## hydroxylated m-ZrO2(-111) slab with 4.5 bridge-bonded OH per nm² of surface, surface Zr atom (bonded to 6 O, and to O of the adsorbate; 1.5 Å below the adsorbate-free surface's top heavy atom) beside intact adsorbed acetic acid, adsorbed at an areal density of 0.75/nm²
r2SCAN ΔSCF on r2SCAN+rVV10 geometries results
remark: its lab check passed, but had no case like this; its calibration, in a metal, may not carry over; at best metastable, as a reacted form is lower; a bond of the surface opens; less sure for a transition metal in a compound
BE(Zr 3d5/2) relative to E_vac of the surface prior to adsorption (single-line experimental calibration): 186.21 eV